Q: What does DFT-r2SCAN give for Cu replacing Ru in Ni3RuLa2Si4 (space group P-4m2) (substituted fraction x = 1/4)?
A: The average DOS within approximately ±0.4 eV of the Fermi level is 0.490 states/eV per atom.

Q: What does r²SCAN+rVV10 give for In5MnLa (space group P4/mmm)?
A: The average DOS within approximately ±0.4 eV of the Fermi level is 0.498 states/eV per atom, the spin polarisation near the Fermi level is -13.52 % and the largest on-site spin moment is 3.844 Bohr magnetons.

Q: What does DFT-PBEsol give for In replacing Ge (site 1 of 4) in Ge3C2 (space group I-4m2) (dopant: In, 3.33%)?
A: The average DOS within approximately ±0.4 eV of the Fermi level is 0.109 states/eV per atom.

Q: What does r²SCAN+D3(BJ) give for a neutral vacancy on the Hf sublattice in NbHf2Te2 (space group I4/mmm) (supercell of 25 atoms)?
A: The average DOS within approximately ±0.4 eV of the Fermi level is 0.511 states/eV per atom.

Task: estimate the DFT (LDA) result for Mn substituting for Cr in Nb3Cr (space group Fm-3m) (1 in 8).
Answer: average DOS within approximately ±0.4 eV of the Fermi level 1.289 states/eV per atom

Task: estimate the DFT-HSE06 result for Pb replacing Cu in T′-lanthanum cuprate (space group I4/mmm) (substituted fraction x = 1/5).
Answer: average DOS within approximately ±0.4 eV of the Fermi level 0.066 states/eV per atom

Q: What does MS-PBEl give for Ga3PtMg (space group I4mm)?
A: The average DOS within approximately ±0.4 eV of the Fermi level is 0.330 states/eV per atom.

Task: estimate the DFT (LDA) result for a neutral Zn interstitial in Zr4Zn2In5 (space group P2/m) (33-atom cell).
Answer: average DOS within approximately ±0.4 eV of the Fermi level 0.415 states/eV per atom

Q: What does rMS-RPBEl give for a neutral vacancy on the Pt sublattice in GaCuPt2 (space group I4/mmm) (supercell of 32 atoms)?
A: The average DOS within approximately ±0.4 eV of the Fermi level is 0.279 states/eV per atom.

Task: estimate the TM result for La6PSb5 (space group C2/m).
Answer: average DOS within approximately ±0.4 eV of the Fermi level 0.196 states/eV per atom

Q: What does rMS-RPBEl give for half-Heusler PbAuEr?
A: The average DOS within approximately ±0.4 eV of the Fermi level is 1.598 states/eV per atom, the spin polarisation near the Fermi level is -86.11 % and the largest on-site spin moment is 2.662 Bohr magnetons.

Q: What does DFT-PBEsol give for InCoTiS3 (space group P21/m)?
A: The average DOS within approximately ±0.4 eV of the Fermi level is 0.531 states/eV per atom, the spin polarisation near the Fermi level is -10.54 % and the largest on-site spin moment is 0.638 Bohr magnetons.

Q: What does optB88-vdW give for Sn substituting for Ge in Zr5Ge3 (space group P63/mcm) (1 in 12)?
A: The average DOS within approximately ±0.4 eV of the Fermi level is 0.560 states/eV per atom.

Task: estimate the HSE03 result for B2 AlSc.
Answer: average DOS within approximately ±0.4 eV of the Fermi level 0.385 states/eV per atom

Task: estimate the DFT-r2SCAN result for Mg replacing Cd in Sn2CdAs2 (space group R-3m) (dopant: Mg, 25%).
Answer: average DOS within approximately ±0.4 eV of the Fermi level 0.255 states/eV per atom

Q: What does rMS-RPBEl give for neutral antisite Mn on the Sb sublattice in RuMnCrSb (space group F-43m) (supercell of 32 atoms)?
A: The average DOS within approximately ±0.4 eV of the Fermi level is 0.499 states/eV per atom, the spin polarisation near the Fermi level is 50.52 %, the total spin moment per cell is 65.99 Bohr magnetons and the largest on-site spin moment is 3.982 Bohr magnetons.

Task: estimate the vdW-DF2 result for a neutral vacancy on the Ti sublattice in Pt2TiS2Se4 (space group P-3m1) (supercell of 36 atoms) (remark: doubtful: the average over energy may be far from the value at the Fermi level itself, and can even change the other way).
Answer: average DOS within approximately ±0.4 eV of the Fermi level 0.360 states/eV per atom

Q: What does EV93 give for Pb replacing In (4-fold site) in In3Zn4Sr2Ge (space group C222) (substituted fraction x = 1/9)?
A: The average DOS within approximately ±0.4 eV of the Fermi level is 0.370 states/eV per atom.

Q: What does r²SCAN+rVV10 give for a neutral vacancy on the Rb sublattice in OsRb2F6 (space group P-3m1) (supercell of 27 atoms)?
A: The average DOS within approximately ±0.4 eV of the Fermi level is 0.196 states/eV per atom, the spin polarisation near the Fermi level is -99.96 % and the total spin moment per cell is 7 Bohr magnetons.

Q: What does DFT-PBEsol give for a neutral Pt-on-Zr antisite in ZrPt6Cu (space group P4/mmm) (32-atom cell)?
A: The average DOS within approximately ±0.4 eV of the Fermi level is 0.878 states/eV per atom.

Task: estimate the MS-PBEl result for 3R-TaSe2 (space group R3m).
Answer: average DOS within approximately ±0.4 eV of the Fermi level 0.631 states/eV per atom

Task: estimate the rVV10 result for N replacing Se (site 1 of 2) in niobium diselenide (NbSe2) (space group P63/mmc) (dopant: N, 3.12%) (remark: doubtful: the cells may differ in a second way, such as a distortion that only some of them made, so their differences needn't come from the stated change).
Answer: average DOS within approximately ±0.4 eV of the Fermi level 0.612 states/eV per atom

Q: What does r²SCAN+rVV10 give for PdPt2Ir3 (space group P-1)?
A: The average DOS within approximately ±0.4 eV of the Fermi level is 1.181 states/eV per atom.

Q: What does DFT-r2SCAN give for Ru4Sc3Si (space group P4/mmm)?
A: The average DOS within approximately ±0.4 eV of the Fermi level is 0.682 states/eV per atom.